Computed values

Crystal, System, Theory, IP [eV]
Al5GaN6, "(10-10) film, about 9 Å thick ({11-20} on the underlying hexagonal axes)", DFT (PBEsol), 5.9